formula	space group	system	theory	result
Ge2Cd2SeTe3	P3m1	on the lattice of Ge2Zn2SeTe3	DFT-LDA	near-Fermi-level density of states (DOS, window half-width ≈ 0.2 eV) 0.266 states/eV per atom
SrPd5Ge2	Immm	at 6 GPa	TASK	near-Fermi-level density of states (DOS, window half-width ≈ 0.2 eV) 0.362 states/eV per atom
ScMoN2	Pmm2	-	DFT (PBEsol)	near-Fermi-level density of states (DOS, window half-width ≈ 0.2 eV) 0.683 states/eV per atom; average Fermi velocity 2.207 10⁵ m/s
Mo5Ag3	Cmm2	-	r2SCAN meta-GGA	near-Fermi-level density of states (DOS, window half-width ≈ 0.2 eV) 0.674 states/eV per atom